{"formula": "SrTiF6", "sg": "R-3m", "xc": "PBEsol", "remark": "without LO-TO splitting", "top zone-centre optical mode [1/cm]": 619}